DFT results

* amorphous In-Ga-Zn oxide (In:Ga:Zn = 2:1:1), nearest metal to an H on metal at an O vacancy holding one H (charge +1): HSE06 ΔSCF on r2SCAN geometries (remark: not checked against measurements; a learned potential made the glass; some sites include a lasting rearrangement of the glass) 1-sigma scatter of the In 3d core-electron binding energy shift (ΔCEBE) across 9 sites where the atom concerned is indium 0.23 eV, 1-sigma scatter of the Zn 2p core-electron binding energy shift (ΔCEBE) across 7 sites where the atom concerned is zinc 0.22 eV
* low-density amorphous InGaZnO₄ (5.24 g/cm³), metal with a share of the trapped electrons at interstitial H (charge -1; with two electrons trapped on metals): r2SCAN ΔSCF (remark: not checked against measurements; a learned potential made the glass; some sites may ionize in a larger cell; some sites aren't minima in HSE06; most sites include a lasting rearrangement of the glass; most sites are probably less stable than at charge +1) 1-sigma scatter of the In 3d core-electron binding energy shift (ΔCEBE) across 37 sites where the atom concerned is indium 0.38 eV
* a-In-Ga-O (cation ratio In:Ga = 2:1), metal with a share of the trapped electrons at interstitial H (charge -1; with two electrons trapped on metals): HSE06 ΔSCF on r2SCAN geometries (remark: not checked against measurements; a learned potential made the glass; some sites may ionize in a larger cell; some sites aren't minima in HSE06; some sites include a lasting rearrangement of the glass; most sites are probably less stable than at charge +1) 1-sigma scatter of the In 3d core-electron binding energy shift (ΔCEBE) across 48 sites where the atom concerned is indium 0.30 eV